Calculated properties

Task: estimate the ωB97M-V//ωB97X-D3(BJ) result for the gas-phase dissociative ionization e⁻ + TeH(hmds) → Te(hmds)⁺ + H + 2 e⁻ (hmds: bis(trimethylsilyl)amido) (remark: not checked against measurements).
Answer: 0 K thermochemical threshold energy 9.81 eV

Q: What does r2SCAN+rVV10 give for initially unpassivated cobalt (0001) surface with chlorine adsorbed to an areal density of 14.3 atoms/nm² (A = 0.63 nm² per surface cell) (remark: a rebuilt layer, which a real surface needn't reach; from a provisional projection)?
A: The ICOHP(Cl-Co), mean for added Cl bonded to 3 Co is -1.54 eV and the mean ICOBI per Cl–Co bond, added Cl with 3 Co neighbors is 0.23.